DFT results

With transition-state theory on optB88-vdW//r2SCAN+rVV10, we obtain for the reaction RuO4 → RuO3* + O* at a full inhibitor layer of 1-hexyne (bound by BuCCH → C6H9* + ½ H2; 6.1 per nm²) on bare (111) face of copper (at a gas pressure of 10 Pa, in a 1.48 nm² simulation cell) (remark: not checked against measurements; each molecule is taken to wait as the bound ion; from a constrained structure, not a true saddle; the inhibitors move aside, over an unknown barrier; the rate leaves out the wait in a deeper state, so may be far too fast; the top may be a constrained point on the way into the layer; with estimated vibrations) a log10 of the backward rate constant (s⁻¹) at 250 °C of -2.8 and a lg of the reactive collision probability at the surface at 250 °C of -7.9.
Calculations on the reaction HfI4 → HfI3* + I* at a full inhibitor layer of 3-hexyne (bound by hexyne → C6H9* + ½ H2; 3.4 per nm²), less one molecule per cell, on bare (110) face of tungsten (at a gas pressure of 10 Pa, in a 1.48 nm² simulation cell) with transition-state theory on r2SCAN+rVV10 (remark: not checked against measurements; an unconfirmed saddle; with estimated vibrations) yield a log10 of the backward rate constant (s⁻¹) at 250 °C of 10.8 and a lg of the reactive collision probability at the surface at 250 °C of 0.0.
Calculations on the reaction MoCl5 → MoCl4* + Cl* at a full inhibitor layer of hexanethiol (bound by HexSH → C6H13S* + ½ H2; 5.6 per nm²), less one molecule per cell, on bare TiN(100) (1.78 nm² cell, gas at 10 Pa) with transition-state theory on optB88-vdW//r2SCAN+rVV10 (remark: not checked against measurements; from a constrained structure, not a true saddle; other bonds change too; the inhibitors move aside, over an unknown barrier; the top may be a constrained point on the way into the layer; with estimated vibrations) yield a log10 of the backward rate constant (s⁻¹) at 400 °C of -6.4.
Calculations on the reaction HfCpCl3 → C5H4Cl3Hf* + H* (by C-H scission; HfCpCl3 = trichloro(cyclopentadienyl)hafnium) on bare (0001) face of ruthenium (at a gas pressure of 10 Pa, in a 1.01 nm² simulation cell) with transition-state theory on r2SCAN+rVV10 (remark: this method missed its lab check on sticking probabilities) yield a log10 of the backward rate constant (s⁻¹) at 250 °C of 6.9 and a lg of the reactive collision probability at the surface at 250 °C of 0.0.
With transition-state theory on ωB97M-V//r2SCAN+rVV10, we obtain for the reaction [C2H5O]* + HfCl4 → Cl* + [C2H5O]HfCl3 at a full inhibitor layer of ethanol (bound by EtOH + OH* → C2H5O* + H2O; 5.9 per nm²) on amorphous HfO2 with 6.7 OH per nm² (1.19 nm² cell, gas at 10 Pa) (remark: not checked against measurements; from a constrained structure, not a true saddle; in the adsorbed product the ligand only bridges to the surface; one patch of a glass that a learned potential made; the top may be a constrained point on the way into the layer; with estimated vibrations) a log10 of the backward rate constant (s⁻¹) at 250 °C of -0.1.
Calculations on the reaction Mo(C6H6)2 → C12H11Mo* + H* (by C-H scission) on bare (110) face of molybdenum (at a gas pressure of 10 Pa, in a 1.12 nm² simulation cell) with transition-state theory on r2SCAN+rVV10 (remark: this method missed its lab check on sticking probabilities; crowded by its periodic images) yield a log10 of the backward rate constant (s⁻¹) at 250 °C of 2.9.
With transition-state theory on rev-vdW-DF2//r2SCAN+rVV10, we obtain for the reaction N-H* + SiHCl3 → N-SiHCl2* + HCl on a-Si3N4 surface bearing 4.3 NH2 groups and 4.3 NH groups per nm² (at a gas pressure of 10 Pa, in a 1.16 nm² simulation cell) (remark: this method missed its lab check on sticking probabilities; its edge-sharing tetrahedra may be unusually reactive; one patch of a glass that a learned potential made; the adsorbed by-product has given its proton to another atom; the slab has a lower form) a log10 of the backward rate constant (s⁻¹) at 250 °C of 8.0.
Calculations on the reaction MoCl5 → MoCl4* + Cl* at a full inhibitor layer of iodoethane (bound by EtI + H* → C2H5* + HI; 4.5 per nm²), less one molecule per cell, on amorphous Al2O3 with 7.2 OH/nm² (at a gas pressure of 10 Pa, in a 1.11 nm² simulation cell) with transition-state theory on r2SCAN+rVV10 (remark: not checked against measurements; a higher saddle may lie on the way; a product has no bond to the surface, and might desorb; a surface atom is drawn up, over an unknown barrier; an unconfirmed saddle; one patch of a glass that a learned potential made; other bonds change too; the slab has a lower form; with estimated vibrations) yield a log10 of the backward rate constant (s⁻¹) at 400 °C of 1.0.